H2* on CH2CHCHCH2-precovered Ru(0001), 2.0 CH2CHCHCH2 nm⁻², simulation cell of 1.02 nm² in the surface plane; rev-vdW-DF2 (remark: an adsorbed state may be short-lived); shortest bond from adsorbate H to surface Ru: 1.72 Å; H-H bond length within the adsorbate: 0.96 Å